| Crystal | Space group | Theory | Remark | Calculated VBM–CBM gap [eV] |
|---|---|---|---|---|
| Th<sub>4</sub>Sm<sub>2</sub>LaN<sub>7</sub> | P6<sub>3</sub>/mmc | r2SCAN | 4f levels left out | 0.00 |